- Ge9Si in I-4m2: DFT (r2SCAN) a-axis length 3.992 angstrom, lattice constant c 28.23 angstrom